When F6 N1 O2 Ru1 in Cmmm (under 4.5 GPa) is calculated with r2SCAN+D3(BJ), the distance from N to its farthest first-shell neighbor is 1.113 Å and the volume change is -12.77 %.
We ran SG4 on ordered In0.25Al0.75P0.5Sb0.25As0.25 in Amm2 (under 6 GPa) (remark: without LO-TO splitting) and found that its ω_max(Γ) is 445 cm⁻¹.
When Fe2 Gd2 Mn1 in Immm (under 7.5 GPa) is calculated with PBEsol, the lowest ω_opt(Γ) (< 0 if imaginary) is 108.7 cm⁻¹.
When wurtzite InAs in P63mc (-4.5% biaxial strain in the (0001) plane, other dimensions held) is calculated with r2SCAN, the elastic strain energy is 56.74 meV atom⁻¹ and the average in-plane stress (tensile positive) is -7.773 GPa.